DFT results

| compound | case | functional | remark | result |
|---|---|---|---|---|
| amorphous In-Ga-Zn oxide (In:Ga:Zn = 4:2:3) | In atom (bonded to 5 O; 3.09 Å from the defect) at interstitial H (charge -1; as a hydroxyl; nearest metals Ga at 2.2 Å, Zn at 2.2 Å, Ga at 2.5 Å, Zn at 2.6 Å and In at 3.1 Å) | HSE06 on r2SCAN geometries | such values missed their lab check, which had only other elements; a learned potential made the glass; metals trap two of the electrons, and in HSE06 such forms are almost never as stable as charge +1; includes a lasting rearrangement of the glass | quadrupole coupling constant C_Q of ¹¹⁵In 236 MHz |
| InGaZnO4 quenched into the amorphous state at 270 K ps⁻¹ | In atom (with a share of the trapped electrons; neighbours O at 2.16, 2.18, 2.18 and 2.25 Å; nearest metal In at 2.89 Å; 2.48 Å from the defect) at an O vacancy holding one H (charge -1; as H on metal; the missing O was bonded to 1 In and 2 Ga; nearest metals Ga at 1.7 Å, Ga at 1.8 Å, In at 2.5 Å, Ga at 3.4 Å and Zn at 3.4 Å) | HSE06 on r2SCAN geometries | such values missed their lab check, which had only other elements; a learned potential made the glass; metals trap two of the electrons, and in HSE06 such forms are almost never as stable as charge +1; includes a lasting rearrangement of the glass | quadrupole coupling constant C_Q of ¹¹⁵In -166 MHz; quadrupole asymmetry parameter η 0.74 |